Compound & Space group & Functional & Remark & Result \\
\hline
YFe2SiGe & I4mm & PBEsol & - & average volume per atom 15 Å³ per atom \\
CsCuAlF$_{6}$ & C2 & r2SCAN & doubtful: two programs disagree under PBEsol & calculated energy band gap 1.2 eV \\